Computed values

melt-quenched amorphous InGaZnO4 (quench rate 3 K/ps), Zn atom (bonded to 4 O; to 5 O without the defect; 2.49 Å from the defect) at an O vacancy holding one H (charge -1; as H on metal; the missing O was bonded to 1 In, 1 Ga and 2 Zn; nearest metals Ga at 1.7 Å, Zn at 1.9 Å, In at 2.4 Å, Zn at 2.5 Å and Ga at 3.5 Å) by DFT-r2SCAN (remark: such values missed their lab check; a learned potential made the glass; it may ionize in a larger cell; metals trap two of the electrons, and in HSE06 such forms are almost never as stable as charge +1) -> electric quadrupole interaction constant C_Q(⁶⁷Zn) -36.3 MHz, EFG asymmetry parameter η 0.59